Calculated properties

V$_{5}$Ru$_{4}$Co in P4/mmm, -0.75% isotropic strain within the (001) plane by DFT-r2SCAN → a 2.971 Å, c-axis length 14.89 Å, theoretical density 9.066 g/cc, average nearest-neighbour interatomic distance 2.558 Å, distance from cobalt to the closest atom in its first coordination shell 2.518 Å, maximum distance from Co to its first-shell neighbors 2.971 Å
Pd$_{3}$Cu$_{7}$ in C2/m, uniaxially strained by +1.2% along [001] by DFT-r2SCAN → a 13.31 Å, length of lattice vector b 3.705 Å, c-axis length 5.261 Å, theoretical density 10.05 g/cc, average nearest-neighbour interatomic distance 2.565 Å, distance from copper to the closest atom in its first coordination shell 2.551 Å